First-principles data

Q: What does transition-state theory on HSE06-D3(BJ)//r2SCAN+rVV10 give for the etch step (*O)3SiF + HCl(g) → (*O)2SiClF + *OH (HCl breaking the Si-O back bond) on α-cristobalite SiO2(101) with 4.9 NH2 per 100 Å² (computational cell spanning 1.63 nm² in the surface plane) (remark: r2SCAN+rVV10 missed its lab check on barriers; the surface is metastable, as it has a lower form)?
A: The log10 of the rate of crossing the barrier in s⁻¹ (from the gas at 1 Torr, per free site, 250 °C) is -9.4 and the log10 of the rate of crossing the barrier in s⁻¹ (from the gas at 1 Torr, per free site, 600 °C) is -4.7.